DFT results

Crystal; Space group; Theory; Calculated G0W0+SOC direct band gap [eV]; Lowest direct bandgap relative to the fundamental bandgap (one-shot GW with spin-orbit interaction) [eV]
NaLu2TaO6; R3, #146; G₀W₀@r2SCAN (with r2SCAN's spin-orbit coupling added); 6.11; 0.06
Li2In2GeSe6; Cc, #9; G₀W₀@r2SCAN (with r2SCAN's spin-orbit coupling added); 2.66; 0.00
NaBiHf2O6; R3, #146; G₀W₀@r2SCAN (with r2SCAN's spin-orbit coupling added); 4.46; 0.05
irarsite (IrAsS); P213; G₀W₀@r2SCAN (with r2SCAN's spin-orbit coupling added); 2.68; 0.56
cotunnite-type PbBr2; Pnma; G₀W₀@r2SCAN (with r2SCAN's spin-orbit coupling added); 4.09; 0.12
HgF2; Fm-3m; G₀W₀@r2SCAN (with r2SCAN's spin-orbit coupling added); 3.28; 0.00